Computed values

We ran r²SCAN on the Mg_Ru-O_i pair in Ru (ruthenium) (space group P63/mmc, No. 194) (96-site supercell, pair distance 1.79 Å, no shared host neighbors, O coordinated to 3 Ru) and found that its d_min(O-Ru) is 1.91 Å.